DFT results

According to HISS, the (010) surface of MgCdS2 [Pmc21] (7.0 Å film) has a theoretical VBM–CBM gap of 3.9 eV.